Calculations on chlorine at the Σ5 (310)[001] symmetric tilt grain boundary in fcc rhodium (one solute atom per 0.91 nm²) with DFT-PBEsol (remark: only its sign in r2SCAN was checked against measurements) yield a solute-induced change in the work of separation per solute atom in the Rice-Wang model, lowest-energy site on either fracture surface (negative = embrittling) of -3.81 eV. Calculations on the 12-formula-unit anatase TiO<sub>2</sub> cell containing 1 Ba_Ti and 1 oxygen vacancy (V_O) (lowest arrangement found, stress-free) with DFT (LDA) (remark: the same calculation in r2SCAN+rVV10 missed its lab check; the rutile cell is probably only metastable; the rutile cell is partly reconstructed; the rutile cell can't hold a distortion that may lower it; the anatase cell is partly reconstructed; these methods wrongly put other TiO2 phases below rutile) yield an E<sub>rel</sub> (rutile reference) of -141.9 meV per formula unit. Calculations on initially bare rutile TiO2(110), after adsorbing 3.5 HCl per nm² (1.15 nm² cell) with HSE06//r2SCAN+rVV10 (remark: a rebuilt layer, which a real surface needn't reach; sensitive to the slab's thickness) yield a vacuum-referenced VBM of the slab's upper half of -8.67 eV and a LUMO level of the upper half of the slab relative to vacuum of -5.19 eV. Calculations on tungsten disilicide [I4/mmm] (C11b structure, in biaxial tension in (001), equal strains in the plane, free along its normal) with DFT-r2SCAN (remark: not checked against measurements; approximate; only a few wavevectors were tested) yield a Cauchy stress at the first lattice instability (soft-phonon type) of 36.6 GPa and a biaxial engineering strain at first instability of 12.0 %.